r2SCAN+D3(BJ) run on nickel aluminum selenide Ni5AlSe2 [I4/mmm], (001) in-plane biaxial strain of +2.25%, no out-of-plane cell relaxation finished: density of states within about 0.2 eV of the Fermi energy = 0.553 states/eV per atom, strain energy = 7.148 meV per atom, avg. in-plane stress (+ = tension) = 3.554 GPa
DD-RSH-CAM run on titanium chloride TiCl2 [Fmm2], +1% (010) biaxial strain finished: theoretical Eg^dir = 1.451 eV